DFT results

Calculations on a Si atom (in H2ISi; bonded to 2 H and I, and to O of the surface) of the adsorbed product of the step O-H* + SiH2I2 → O-SiH2I* + HI on hydroxylated α-Al2O3(0001), with 15.3 bridging OH per nm² (coverage 0.73 per nm²) with r²SCAN ΔSCF on r²SCAN+rVV10 geometries (remark: not checked against measurements; the product may have lower forms) yield a core-level Si 2p3/2 binding-energy shift (relative to Si bonded to 2 H and 2 I in gaseous SiH2I2) of -2.15 eV, an initial-state part of the Si 2p3/2 shift (relative to Si bonded to 2 H and 2 I in gaseous SiH2I2) of -1.60 eV and a final-state (screening) part of the Si 2p3/2 shift (relative to Si bonded to 2 H and 2 I in gaseous SiH2I2) of -0.55 eV.
Calculations on a Si atom (bonded to 2 H, and to N of the surface) of intact adsorbed SiH2 on β-Si3N4(0001) with 6.0 NH2 and 6.0 NH per nm² (coverage 0.67 per nm²) with PBEsol ΔSCF on r²SCAN+rVV10 geometries (remark: not checked against measurements) yield a core-level Si 2p3/2 binding-energy shift (relative to Si bonded to 2 H in gaseous SiH2) of -5.12 eV.